Calculated properties

Crystal	Space group	Method	Volume [Å³/atom]
HfZrCu6B	P4mm	PBE	13.7